formula & system & functional & remark & energy barrier for permeation from the gas phase to the highest saddle point on the most favourable path through the glass [eV] & diffusion barrier (highest point on the lowest-barrier path through the glass, relative to the lowest-energy site) [eV] \\
\hline
amorphous La2Si2O7 network & one Ne atom, at one cell's bottleneck, in a ring of 2 La, 3 Si and 5 O atoms, centred 0.88 Å from the nearest atom of the undisturbed glass, closest contact Ne to Si 2.48 Å & PBE0-D3(BJ) on r2SCAN+rVV10 geometries & not checked against measurements; a learned potential made the glass; bonds of the glass change & 1.40 & 1.39 \\